Computed values

1. β-gallium oxide (C2/m), pair made of a missing oxygen atom and indium at the gallium position (V_O–In_Ga), charge +1, spin 1/2, on the Ga site with 4 O at a mean 1.84 Å and the O site with 3 Ga at a mean 1.91 Å, about Cs symmetry, nucleus: Ga with 6 O at 1.92 to 2.08 Å, 3.53 Å from the atom with the most spin, mean of 2 alike: PBEsol on HSE06 geometries (remark: this charge is never the stable one; the isotropic part lacks core polarization) isotropic hyperfine parameter a(⁶⁹Ga) 41.3 MHz, dipolar hyperfine coupling T(⁶⁹Ga) (A∥ = A_iso + 2T) 1.13 MHz
2. amorphous indium gallium zinc oxide with an atomic ratio of In:Ga:Zn = 1:4:1, O atom (bonded to 3 Ga and 1 Zn at 1.88 to 2.15 Å), defect-free quenched configuration #8: r²SCAN with semicore states (remark: such values missed their lab check; a learned potential made the glass) ¹⁷O quadrupolar coupling constant C_Q -3.84 MHz
3. Rh2Si (Pnma), Co2Si structure with b < a < c, sheared on the (101) plane in the [010] direction, remaining stresses relaxed to zero: r2SCAN meta-GGA true stress in shear at 1.4% strain 1.66 GPa, true stress in shear at 3.5% strain 4.09 GPa, true stress in shear at 7% strain 7.71 GPa, true stress in shear at 10.5% strain 10.0 GPa, true stress in shear at 12.2% strain 10.3 GPa, true stress in shear at 14% strain 10.1 GPa
4. solid Nd(C5H4SiMe3)3 (C5H4SiMe3 has SMILES C[Si](C)(C)c1cc[cH-]c1), molecular crystal, orthorhombic, Pbca, Z = 8: rev-vdW-DF2 average Nd-C bond distance 2.776 Å, shortest intermolecular C···H distance 2.69 Å, closest approach of hydrogen atoms in different molecules 2.20 Å, closest approach of carbon atoms in different molecules 3.46 Å